DFT results

## RhSi (Pnma), dissolved Fe, rich limits set by the pure elements or spontaneous vacancies, ignoring other compounds
PBEsol on r²SCAN geometries results
remark: the same calculation in r2SCAN missed its lab check; this route is in doubt
equilibrium activation energy of diffusion by Rh vacancies, from its most stable site (Rh-rich): 5.55 eV
equilibrium activation energy of diffusion by Rh vacancies, from its most stable site (Si-rich): 3.78 eV